According to DFT-LDA, the (110) surface plane of cubic TaO in Pm-3m (15.8 Å film) has a density of states within about 0.2 eV of the Fermi energy of 0.455 states/eV per atom.
At the HISS level, a (110) thin film of Ru3PtGeSi3 (about 11 Å thick) shows a density of states within about 0.2 eV of the Fermi energy of 0.207 states/eV per atom.
At the WC level, the (110) surface plane of orthorhombic PtGe (9.4 Å film) shows a density of states within about 0.2 eV of the Fermi energy of 0.428 states/eV per atom.
According to DFT (PBEsol), monoclinic In2Ga2N3As in Cm has a density of states within about 0.2 eV of the Fermi energy of 0.114 states/eV per atom, a Voigt–Reuss–Hill shear modulus of 44.12 GPa, an E_VRH of 116.5 GPa, a Hill-averaged Poisson ratio of 0.321, a Vickers hardness H_V from an empirical formula of 6.662 GPa and a polycrystalline longitudinal sound velocity of 5.130 km s⁻¹.